First-principles data

| Crystal | Symmetry | Case | Theory | Result |
|---|---|---|---|---|
| W2GaCuO8 | P2 | - | DFT (PBEsol) | incompressibility 174 GPa |
| (111) cuprite-type Ag2O surface | - | film thickness 5.6 Å | DFT-LDA | conduction band minimum below the vacuum level 5.24 eV |
| Sn2TaS5Se | - | neutral Sn on the S site (site 3 of 3) in a sheet, 36-atom host supercell, chemical potentials taken from the elemental phases | PET-MAD-S 1.6 (machine-learned potential) | formation enthalpy 1.91 eV |
| ordered In0.5GaAl0.5S3 | Cm | - | HSE06@PBE | calculated band gap 1.92 eV |
| Ag2CdTiO4 | P-3m1 | Ga substituting for Ti, 1 in 4 | DFT (PBE) | density of states within about 0.4 eV of the Fermi energy 0.636 states/eV per atom |
| SbBr3 | C2/m | two-dimensional (2D) nanosheet, thickness 1 layer | PBE+D3(BJ) | formation energy from the elements -0.78 eV atom⁻¹ |
| (100) CuRhF8 surface | Imm2 | film thickness 9.3 Å | HSE06 hybrid DFT | highest spin moment of any atom 1.838 μB |
| Zr4C3N | Pm-3m | - | DFT (PBE) | volume 12.9 Å³/atom |